crystal	space group	case	method	remark	result
amorphous In-Ga-Zn oxide (In:Ga:Zn = 3:1:1)	-	O atom (bonded to 3 In; 3.94 Å from the defect) at an O vacancy (charge +2; the missing O was bonded to 2 In and 2 Zn; nearest metals In at 2.0 Å, Zn at 2.3 Å, Zn at 2.3 Å, In at 3.0 Å and Zn at 3.4 Å)	DFT-r2SCAN	such values missed their lab check; a learned potential made the glass; includes a lasting rearrangement of the glass	¹⁷O C_Q 4.44 MHz; quadrupolar asymmetry parameter η$_Q$ 0.66
a-SiO$_2$ with 4.1 F atoms/nm²	-	etch step (*O)SiF3 + CHF3(g) → *OCHF2 + SiF4(g) (CHF3 breaking the last Si-O back bond; once the site has reacted with 1 HF), at the Si that starts bonded to F at 1.56, F at 1.57, F at 1.57 and O at 1.61 Å, whose 1.61 Å bond breaks, 1.45 nm² cell	transition-state theory on HSE06-D3(BJ)//r²SCAN+rVV10	r2SCAN+rVV10 missed its lab check on barriers; one patch of a glass that a learned potential made; one site of one small amorphous model; the surface is metastable, as it has a lower form	log10 of the reaction rate per free site in s⁻¹ from the gas phase at 1 Torr and 25 °C -42.5; log10 of the reaction rate per free site in s⁻¹ from the gas phase at 1 Torr and 250 °C -23.9; log10 of the reaction rate per free site in s⁻¹ from the gas phase at 1 Torr and 600 °C -13.9; log10 of the rate constant in s⁻¹ for reaction from the adsorbed state at 25 °C -32.8
the gas-phase silylation RhH(CO)4 + SiH4 → Rh(SiH3)(CO)4 + H2	-	-	ωB97M-V//ωB97X-D3(BJ)	-	Eckart κ(T) for the highest transition state at T = 100 °C 3.6; Eckart κ(T) for the highest transition state at T = 200 °C 2.1; Eckart κ(T) for the highest transition state at T = 300 °C 1.6; Eckart κ(T) for the highest transition state at T = 400 °C 1.4
gaseous ScCl3(PH3)	-	-	PBE0-D3(BJ)	-	dipole moment 4.52 D; orbital energy of the HOMO -8.75 eV; calculated frontier orbital energy gap 6.68 eV; zero-point vibrational energy 79.9 kJ mol⁻¹; S°_298 406 J/(mol K); harmonic frequency of the strongest IR band 461 cm-1
amorphous HfO$_2$ with 6.7 OH/nm²	-	reaction Hf(NMe2)4 → HfC8H24N4(H)* (in which the surface's O-H bond parts, with what it took from the surface in brackets; Hf(NMe2)4 = tetrakis(dimethylamido)hafnium) at a full inhibitor layer of butylamine (bound by BuNH2 + OH* → C4H10N* + H2O; 4.2 per nm²), 1.19 nm² cell, gas at 10 Pa	transition-state theory on ωB97M-V//r²SCAN+rVV10	not checked against measurements; a product has no bond to the surface, and might desorb; an unconfirmed saddle; one patch of a glass that a learned potential made; the product can fall back, so it assumes a further step that takes 1 s; with estimated vibrations	log10(net TOF / s⁻¹) at 150 °C, without competing reactions -23.1; log10(net TOF / s⁻¹) at 250 °C, without competing reactions -22.7; log10(net TOF / s⁻¹) at 350 °C, without competing reactions -22.4
ZrSiO4	I41/amd	interstitial C, in the lowest form on its migration path	DFT-PBEsol	a rival form or path lies close; not checked against measurements	lowest eigenvalue of the elastic dipole tensor in charge state +4, with the Fermi level at the VBM (positive for lattice expansion) 8.1 eV; median eigenvalue of P$_{ij}$ for q = +4 and E$_F$ = E$_v$ (positive = lattice expansion) 11.4 eV; highest principal component of the elastic dipole tensor, P$_{max}$ (charge state +4, Fermi level at the valence band maximum, positive for expansion of the host) 20.0 eV
TiSi$_2$ (titanium disilicide)	Fddd	In atom occupying a Ti lattice site (In$_{\mathrm{Ti}}$), with a the shortest axis and c the longest	LAK + defect scattering theory	not checked against measurements	Δρ$_0$,avg/c in the dilute limit 36.9 μΩ cm per at.%
a-InGaZnO (In:Ga:Zn = 2:1:3)	-	O atom (bonded to 1 In and 3 Zn; to 1 In, 1 Ga and 2 Zn without the defect; 1.92 Å from the defect) at an O vacancy holding two H (charge +2; as one H on metal and a hydroxyl; the missing O was bonded to 1 In and 3 Zn; nearest metals Zn at 1.7 Å, Zn at 2.2 Å, Zn at 2.2 Å, In at 2.5 Å and Zn at 3.0 Å)	DFT-r2SCAN	such values missed their lab check; a learned potential made the glass	¹⁷O C_Q 1.65 MHz; quadrupolar asymmetry parameter η$_Q$ 0.30
substitutional H on an O site in amorphous indium gallium oxide (In/Ga = 2/1)	-	charge 0, with H bonded to Ga at 1.60 Å, Ga at 2.05 Å, and 2.52 Å from the nearest O	DFT-r2SCAN	a learned potential made the glass	Bader charge of H -0.47 e
gas-phase reaction Ni(dmamp)2 → Ni(dmamp) + dmamp	-	dmamp: 1-dimethylamino-2-methyl-2-propoxo	a collision-limit estimate on ωB97M-V//PBE0-D3(BJ)	not checked against measurements; a ground state's spin is unsure	log10 of an upper bound on the high-pressure rate constant in s⁻¹ at 200 °C -25.8; log10 of an upper bound on the high-pressure rate constant in s⁻¹ at 300 °C -17.3; log10 of an upper bound on the high-pressure rate constant in s⁻¹ at 400 °C -11.3
the reaction Al(CH3)2Cl2* + TaCl4* → Ta(CH3)Cl4* + Al(CH3)Cl2* on Al-terminated Al3Ta(110)	-	-	harmonic transition-state theory on rev-vdW-DF2	this method missed its lab check on barriers; the saddle is only one stage's, and another may be higher; DFT didn't follow the whole path; further bonds break past the saddle	log10 of the reverse reaction rate per site in s⁻¹ at unit coverages and 300 °C -4.4
4H-SiC	P63mc	interstitial O next to interstitial O, 4H polytype, charge -1, spin 1/2, about C1 symmetry, nucleus: Si with 2 O at 1.63 to 1.75 Å and 3 C at 1.87 to 1.95 Å, 1.95 Å from the atom with the most spin	DFT-HSE06	this charge is never the stable one; the isotropic part lacks core polarization	isotropic HFCC of ²⁹Si 16.8 MHz; ²⁹Si dipolar hyperfine coupling T (A∥ = a$_{iso}$ + 2T) -4.43 MHz